Crystal  Space group  Functional  Cd5S3Te2–Cd5Se3Te2 mixing energy (Imm2 endmembers as reference) [meV/atom]
Cd5SeS2Te2  Cm  HSE06  1.597